Relaxed structures from a DFT study of the gas-phase protolysis SnCl2 + CH3CH(CH3)OH → Sn(CH3CH(CH3)O)Cl + HCl

They can include metastable forms and fragments. Learned potentials proposed many of the starting structures.

The reactants' complex (3 C, 2 Cl, 8 H, 1 O and 1 Sn atoms, singlet), relaxed in ωB97X-D3(BJ):
15
pbc="F F F"
Sn -2.392 0.319 1.689
Cl -3.545 -1.514 0.635
Cl -0.861 -1.006 2.964
C 0.94 -0.405 -1.522
H 0.669 0.396 -2.227
H 2.036 -0.496 -1.495
H 0.534 -1.358 -1.899
C 0.413 -0.095 -0.13
H 0.672 -0.905 0.571
C 0.899 1.231 0.422
H 0.577 2.062 -0.225
H 1.998 1.233 0.475
H 0.519 1.398 1.442
O -1.043 -0.015 -0.181
H -1.417 -0.847 -0.518
